Computed values

1. BaZrPb2O7 (Imma): PBE electron effective mass 0.27 electron masses
2. orthorhombic ordered Sn0.5Si0.5O2 (Cmmm), -1% equibiaxial strain in (001): SCAN electron effective mass 0.29 electron masses
3. anatase HfO2: r2SCAN electron effective mass 0.63 electron masses
4. orthorhombic ordered Mo0.75W0.25S2 (Imm2): LDA (remark: doubtful) electron effective mass 0.53 electron masses
5. hexagonal CdRbI3 (P63mc): r2SCAN electron effective mass 0.80 electron masses
6. monoclinic AlGa2Sc3N6 (Cm), pressurized to 8 GPa: PBE (remark: doubtful) electron effective mass 0.74 electron masses
7. monoclinic ordered Ge0.25Si0.75O2 (P2/m): PBEsol electron effective mass 0.44 electron masses
8. ZrSi5N8 (I-4): rev-vdW-DF2 electron effective mass 1.01 electron masses
9. orthorhombic ZnMg2O3 (Immm), +3% equibiaxial strain in (001): PBEsol electron effective mass 0.28 electron masses
10. orthorhombic BiCuS2 (Pnma), under uniaxial strain of -1.5% in the [100] direction: PBE electron effective mass 0.46 electron masses
11. MgZnO2 (R-3m), -2% biaxial strain in the (0001) plane: RPBE electron effective mass 0.27 electron masses
12. rhombohedral ordered Mg0.4Zn0.6S0.8Se0.2 (R3m): PBEsol electron effective mass 0.18 electron masses
13. tetragonal ZrPbO3 (P4mm), +1% equibiaxial strain in (001): PW91 electron effective mass 0.34 electron masses
14. tetragonal SnAl2PbO6 (I-42m): PBEsol electron effective mass 0.64 electron masses
15. SnGeSi4O12 (C2), -0.8% biaxial strain in the (001) plane: RPBE electron effective mass 0.80 electron masses
16. trigonal SnZrHfS6 (P3m1), -2% equibiaxial strain in (0001): PBE+D3(BJ) electron effective mass 0.48 electron masses
17. monoclinic C2SiN4 (Cc), +1.5% shear deformation between [010] and [001]: PBE (remark: doubtful: the k-points may have missed a band edge, or a crossing of bands) electron effective mass 1.32 electron masses
18. LaBiAl2O6 (P42/mcm): vdW-DF-cx electron effective mass 0.48 electron masses
19. monoclinic Rb4Si2GeCS2 (Cm): PBE+D3 (remark: doubtful) electron effective mass 0.26 electron masses
20. orthorhombic Hf2ScKO6 (Pmm2), cell parameters taken from KScTi2O6: PBEsol electron effective mass 0.73 electron masses
21. monoclinic GeSiN2O (Cc): PBEsol electron effective mass 0.43 electron masses
22. CdHgCl4 (C2/m): LDA electron effective mass 0.32 electron masses
23. SnGeO4 (Pmn21), +0.5% uniaxial strain along [100]: LDA electron effective mass 0.20 electron masses
24. BaSc2HfO6 (P4/mmm): LDA electron effective mass 0.57 electron masses
25. rhombohedral Sb2CoFeO6 (R3): PBE (remark: doubtful) electron effective mass 3.19 electron masses
26. monoclinic Y2La4O9 (C2/m): LAK electron effective mass 1.31 electron masses
27. triclinic InAl2Sc3N6 (P1), atomic ordering with P1 symmetry: r2SCAN electron effective mass 0.53 electron masses
28. ZrTi3O8 (Cmmm), +1.5% shear strain between [100] and [010]: LDA (remark: doubtful) electron effective mass 0.91 electron masses
29. MgGe2TeO6 (Fm-3m): RPBE electron effective mass 0.33 electron masses
30. rhombohedral Be2KBO3Cl2 (R32): LDA electron effective mass 0.48 electron masses
31. W3MoS2Se6 (P3m1), +0.8% biaxial strain in the (0001) plane: GLLB-SC electron effective mass 0.69 electron masses
32. orthorhombic AuLiS2 (Pnnm): WC electron effective mass 0.80 electron masses